Computed values

Zn₃SSeTe (P3m1, #156) by GGA-PBE → calculated band gap 0.32 eV
Cu4Cd4AsP3 (P-43m) by r²SCAN → calculated band gap 0.00 eV
ZrSi3O8 (C2/m) by HSE06@PBE → calculated band gap 5.20 eV
Sc2GeSiO7 (C2/m), C2/m order with 0% unlike pairs by PBE0 → calculated band gap 7.15 eV